First-principles data

Within r²SCAN+D3(BJ)-ATM+SOC, pyrite-type iridium oxide (+2% biaxial strain in the (111) plane) (remark: doubtful) is found to have a mean density of states in a window of roughly ±0.4 eV centred on E_F of 0.587 states/eV per atom.